First-principles data

Compound, Symmetry, Theory, Mean atomic volume [Å^3/atom]
trigonal SrTiV2O8, P-3m1, PET-OMat-S (machine-learned potential), 15.3